Calculated properties

Calculations on a 4-layer stack of InSe in AbbA BccB CaaC AccA stacking (bottom-up stacking notation, uppercase anions) with r²SCAN+rVV10 (remark: not checked against measurements) yield a per-interface interlayer cohesive energy of 14.87 meV Å⁻², an electrostatic potential of the top vacuum region relative to the bottom one of -1.9 mV and an out-of-plane polarization P_2D (positive upward) of -0.017 pC/m.
With rev-vdW-DF2, we obtain for an antiparallel bilayer of MoS2 sliding from AbA BaB to AbA CbC stacking (bottom-up stacking notation, uppercase anions) (remark: not checked against measurements; sensitive to the choice of valence shells) a binding energy between AbA BaB-stacked layers of 22.61 meV Å⁻², an interlayer slip barrier from AbA BaB stacking of 22.66 meV per unit cell, a sliding barrier per area (initial stacking AbA BaB) of 2.616 meV Å⁻², an energy barrier for sliding out of the AbA CbC configuration of 6.10 meV per unit cell and a maximum interlayer shear stress for sliding out of AbA BaB stacking of 594 MPa.
With DFT (LDA), we obtain for an antiparallel bilayer of BN sliding from Ab Ba to Ab Cb stacking (bottom-up stacking notation, uppercase anions) (remark: not checked against measurements; the LDA lacks long-range dispersion) an interlayer binding energy (in Ab Ba stacking) of 10.05 meV/Å².
With r²SCAN+rVV10, we obtain for a 3-layer WSe₂ slab with the stacking sequence AbA-CaC-AbA (bottom-up stacking notation, uppercase anions) (remark: not checked against measurements) a per-interface interlayer cohesive energy of 21.63 meV Å⁻².
Calculations on a 5-layer stack of WS2 in AbA BcB CbC BcB CbC stacking (sites lettered from the bottom, anions in capitals) with r²SCAN+rVV10 (remark: not checked against measurements) yield a per-interface interlayer cohesive energy of 22.63 meV Å⁻², an electrostatic potential of the top vacuum region relative to the bottom one of -54.4 mV and an out-of-plane polarization P_2D (positive upward) of -0.482 pC/m.
Calculations on a bilayer of MoSSe (S-Mo-Se from the bottom) on MoSSe (Se-Mo-S from the bottom) sliding from AbA BaB to AbA CbC stacking (bottom-up stacking notation, uppercase anions) with DFT (LDA) (remark: not checked against measurements; the LDA lacks long-range dispersion) yield a binding energy between AbA BaB-stacked layers of 12.97 meV Å⁻².
Calculations on 4L-MoSe₂ (AbA/CaC/AcA/CaC) (bottom-up stacking notation, uppercase anions) with r²SCAN+rVV10 (remark: not checked against measurements) yield a per-interface interlayer cohesive energy of 21.99 meV Å⁻², an electrostatic potential of the top vacuum region relative to the bottom one of 48.8 mV and an out-of-plane polarization P_2D (positive upward) of 0.432 pC/m.
With rev-vdW-DF2, we obtain for bilayer α-In₂Se₃ with oppositely polarized layers (tetrahedral sides outward) sliding from AbBcA BaCcB into AbBcA CbAaC registry (in-plane lattice strained -1% along both axes, site letters run upward, cations lowercase and anions uppercase) (remark: not checked against measurements; a layer's own planes slip at some shifts, so it may keep its form only by symmetry; sensitive to the choice of valence shells) an interlayer E_bind of 17.27 meV Å⁻² and a critical shear stress for interlayer sliding of 345 MPa.
Calculations on AP-stacked bilayer HfSe₂ along the sliding path from AbC AcB to AbC BaC (in-plane lattice strained +2% along both axes, site letters run upward, cations lowercase and anions uppercase) with rev-vdW-DF2 (remark: not checked against measurements; sensitive to the choice of valence shells) yield an interlayer E_bind of 17.64 meV Å⁻², a sliding energy barrier of 13.64 meV per unit cell, an areal sliding energy barrier of 1.086 meV Å⁻² and a critical shear stress for interlayer sliding of 249 MPa.
With r²SCAN+rVV10, we obtain for a 4-layer stack of H-MoTe2 in AbA BcB CaC BcB stacking (bottom-up stacking notation, uppercase anions) (remark: not checked against measurements) a per-interface interlayer cohesive energy of 21.58 meV Å⁻², an electrostatic potential of the top vacuum region relative to the bottom one of -53.0 mV and an out-of-plane polarization P_2D (positive upward) of -0.469 pC/m.
Calculations on a bilayer of α-In2Se3-type In2S3 (fourfold side up) on α-In2Se3-type In2S3 (fourfold side down) sliding from AbBcA BcAaB to AbBcA CaBbC stacking (sites lettered from the bottom, anions in capitals) with rev-vdW-DF2 (remark: not checked against measurements; sensitive to the choice of valence shells) yield an interlayer binding energy (in AbBcA BcAaB stacking) of 17.00 meV/Å² and a peak interlayer shear stress (out of AbBcA BcAaB stacking) of 416 MPa.